Calculated properties

Task: estimate the r2SCAN-D4//PBE0-D3(BJ) result for the gas-phase reaction WO2F2 → WO2F + F.
Answer: bond dissociation enthalpy at 298 K 593.1 kJ/mol

Q: What does CCSD(T)//PBE0-D3(BJ) give for the gas-phase reaction B(NMe2)2 → B(NMe2) + NMe2 (remark: not checked against measurements)?
A: The bond dissociation enthalpy at 298 K is 314.7 kJ/mol.

Q: What does ωB97M(2)//PBE0-D3(BJ) give for the gas-phase reaction BMe3(CO) → BMe3 + CO (remark: this method missed its lab check)?
A: The bond dissociation enthalpy at 298 K is 6.7 kJ/mol.

Q: What does ωB97M(2)//PBE0-D3(BJ) give for the gas-phase reaction SiCl3(Me-amd) → SiCl3 + Me-amd (Me-amd: N,N'-dimethylacetamidinato) (remark: not checked against measurements)?
A: The bond dissociation enthalpy at 298 K is 432.7 kJ/mol.

Task: estimate the r2SCAN-D4//PBE0-D3(BJ) result for the gas-phase reaction GeCl(NMe2)3 → GeCl(NMe2)2 + NMe2 (remark: not checked against measurements).
Answer: bond dissociation enthalpy at 298 K 257.2 kJ/mol

Task: estimate the ωB97M(2)//PBE0-D3(BJ) result for the gas-phase reaction ZnI2 → ZnI + I.
Answer: bond dissociation enthalpy at 298 K 313.5 kJ/mol

Task: estimate the CCSD(T)//PBE0-D3(BJ) result for the gas-phase reaction SbCl3(PH3) → SbCl3 + PH3 (remark: not checked against measurements; a ligand is only loosely held).
Answer: bond dissociation enthalpy at 298 K 13.0 kJ/mol

Task: estimate the PBE0-D3(BJ) result for the gas-phase reaction AuMe(PH3) → AuMe + PH3 (remark: this method missed its lab check).
Answer: bond dissociation enthalpy at 298 K 148.2 kJ/mol and reaction entropy at 298 K and 1 bar 135 J/(mol K)

Task: estimate the r2SCAN-D4//PBE0-D3(BJ) result for the gas-phase reaction AuMe(NMe3) → AuMe + NMe3 (remark: this method missed its lab check).
Answer: bond dissociation enthalpy at 298 K 134.0 kJ/mol

Task: estimate the PBE0-D3(BJ) result for the gas-phase reaction Nb(iPr)Cl4 → NbCl4 + iPr (remark: not checked against measurements).
Answer: bond dissociation enthalpy at 298 K 133.3 kJ/mol and reaction entropy at 298 K and 1 bar 191 J/(mol K)

Task: estimate the r2SCAN-D4//PBE0-D3(BJ) result for the gas-phase reaction SbMe2Cl → SbMe2 + Cl.
Answer: bond dissociation enthalpy at 298 K 347.3 kJ/mol

Q: What does ωB97M(2)//PBE0-D3(BJ) give for the gas-phase reaction NbF4(OEt) → NbF4 + OEt (remark: not checked against measurements)?
A: The bond dissociation enthalpy at 298 K is 389.0 kJ/mol.

Q: What does CCSD(T)//PBE0-D3(BJ) give for the gas-phase reaction PtF → Pt + F (remark: not checked against measurements; spin-orbit coupling is treated only roughly; a ground state's spin is unsure)?
A: The bond dissociation enthalpy at 298 K is 290.0 kJ/mol.

Task: estimate the ωB97M-V//PBE0-D3(BJ) result for the gas-phase reaction BH2(NHtBu) → BH2 + NHtBu (remark: not checked against measurements).
Answer: bond dissociation enthalpy at 298 K 578.4 kJ/mol, Gibbs energy of reaction at 298 K and 1 bar 525 kJ/mol, Gibbs energy of reaction at 500 K and 1 bar 488 kJ/mol and Gibbs energy of reaction at 700 K and 1 bar 450 kJ/mol

Q: What does ωB97M-V//PBE0-D3(BJ) give for the gas-phase reaction Li(thd) → Li + thd (thd: 2,2,6,6-tetramethyl-3,5-heptanedionato) (remark: not checked against measurements)?
A: The bond dissociation enthalpy at 298 K is 492.8 kJ/mol, the Gibbs energy of reaction at 298 K and 1 bar is 447 kJ/mol, the Gibbs energy of reaction at 500 K and 1 bar is 415 kJ/mol and the Gibbs energy of reaction at 700 K and 1 bar is 384 kJ/mol.

Q: What does CCSD(T)//PBE0-D3(BJ) give for the gas-phase reaction SnPhCl3 → SnCl3 + Ph (remark: not checked against measurements)?
A: The bond dissociation enthalpy at 298 K is 326.4 kJ/mol.

Task: estimate the ωB97M(2)//PBE0-D3(BJ) result for the gas-phase reaction CuCl(PH3) → CuCl + PH3 (remark: this method missed its lab check).
Answer: bond dissociation enthalpy at 298 K 189.9 kJ/mol

Q: What does PBE0-D3(BJ) give for the gas-phase reaction BiMe2Br → BiMe2 + Br (remark: not checked against measurements)?
A: The bond dissociation enthalpy at 298 K is 281.2 kJ/mol and the reaction entropy at 298 K and 1 bar is 125 J/(mol K).

Task: estimate the ωB97M(2)//PBE0-D3(BJ) result for the gas-phase reaction Se(SH)2 → Se(SH) + SH (remark: not checked against measurements).
Answer: bond dissociation enthalpy at 298 K 216.5 kJ/mol

Q: What does CCSD(T)//PBE0-D3(BJ) give for the gas-phase reaction SiCl2(OiPr)2 → SiCl(OiPr)2 + Cl?
A: The bond dissociation enthalpy at 298 K is 482.5 kJ/mol.

Task: estimate the r2SCAN-D4//PBE0-D3(BJ) result for the gas-phase reaction Al(dmp)3 → Al(dmp)2 + dmp (dmp: 3-dimethylaminopropyl) (remark: not checked against measurements).
Answer: bond dissociation enthalpy at 298 K 300.4 kJ/mol

Q: What does ωB97M(2)//PBE0-D3(BJ) give for the gas-phase reaction B(vinyl)3 → B(vinyl)2 + vinyl (remark: not checked against measurements)?
A: The bond dissociation enthalpy at 298 K is 465.2 kJ/mol.

Q: What does r2SCAN-D4//PBE0-D3(BJ) give for the gas-phase reaction MoCl5(NEt2) → MoCl5 + NEt2 (remark: not checked against measurements; the program warned about an electronic state)?
A: The bond dissociation enthalpy at 298 K is 145.4 kJ/mol.

Task: estimate the ωB97M(2)//PBE0-D3(BJ) result for the gas-phase reaction Ga(iPr-fmd) → Ga + iPr-fmd (iPr-fmd: N,N'-diisopropylformamidinato) (remark: not checked against measurements).
Answer: bond dissociation enthalpy at 298 K 359.6 kJ/mol

Task: estimate the ωB97M(2)//PBE0-D3(BJ) result for the gas-phase reaction InHF2 → InF2 + H (remark: not checked against measurements).
Answer: bond dissociation enthalpy at 298 K 287.6 kJ/mol

Task: estimate the r2SCAN-D4//PBE0-D3(BJ) result for the gas-phase reaction RuI4 → RuI3 + I (remark: not checked against measurements).
Answer: bond dissociation enthalpy at 298 K 175.5 kJ/mol

Task: estimate the CCSD(T)//PBE0-D3(BJ) result for the gas-phase reaction Mn(SiH3)(CO)5 → Mn(CO)5 + SiH3 (remark: not checked against measurements; a large T1 diagnostic).
Answer: bond dissociation enthalpy at 298 K 270.3 kJ/mol

Q: What does PBE0-D3(BJ) give for the gas-phase reaction YCl2(OH) → YCl2 + OH (remark: not checked against measurements)?
A: The bond dissociation enthalpy at 298 K is 525.0 kJ/mol and the reaction entropy at 298 K and 1 bar is 143 J/(mol K).

Q: What does CCSD(T)//PBE0-D3(BJ) give for the gas-phase reaction GaMe2(SiH3) → GaMe2 + SiH3 (remark: not checked against measurements)?
A: The bond dissociation enthalpy at 298 K is 290.4 kJ/mol.

Task: estimate the ωB97M(2)//PBE0-D3(BJ) result for the gas-phase reaction Si(NMe2)3(NC4H8) → Si(NMe2)3 + NC4H8 (NC4H8: pyrrolidino) (remark: not checked against measurements).
Answer: bond dissociation enthalpy at 298 K 416.0 kJ/mol

Q: What does PBE0-D3(BJ) give for the gas-phase reaction AsH2(iPr) → AsH2 + iPr?
A: The bond dissociation enthalpy at 298 K is 235.0 kJ/mol and the reaction entropy at 298 K and 1 bar is 175 J/(mol K).

Task: estimate the ωB97M(2)//PBE0-D3(BJ) result for the gas-phase reaction WOCl4(PH3) → WOCl4 + PH3 (remark: this method missed its lab check).
Answer: bond dissociation enthalpy at 298 K 46.8 kJ/mol